At the GGA-PBEsol level, MnFe2Ni9 intermetallic (space group P4/mmm) (+1.6% biaxial strain in the (001) plane) shows a cell length a of 3.552 Å, a cell parameter along the c axis of 10.29 Å, a calculated density of 8.892 g cm⁻³, a ⟨dNN⟩ of 2.458 Å, a shortest Mn nearest-neighbour distance of 2.491 Å and a longest Mn–neighbour distance in the first coordination sphere of 2.511 Å.